Simulation summary

HfTiZr2O8 [I-42m] (-0.75% uniaxial strain along [001]) was studied in PET-OMat-S (machine-learned potential), where its strain energy per atom equals 0.486 meV/atom and its σ (uniaxial, tension positive) equals -1.913 GPa.
In2Al2P3As [R3m] (-3.6% biaxial strain in the (0001) plane, other dimensions held) was studied in SevenNet-0 (machine-learned potential), where its strain energy per atom equals 32.05 meV/atom and its mean in-plane stress (negative in compression) equals -6.278 GPa.
KTlAl2F8 [Cmmm] (+2% biaxial strain in the (001) plane) was studied in PET-OMat-S (machine-learned potential), where its strain energy per atom equals 3.463 meV/atom and its mean in-plane stress (negative in compression) equals 1.870 GPa.
Within PET-OMat-S (machine-learned potential), CsYHgSe3 [Cmcm] (+2% biaxial strain in the (001) plane) is found to have a strain energy per atom of 3.705 meV/atom and a mean in-plane stress (negative in compression) of 0.875 GPa.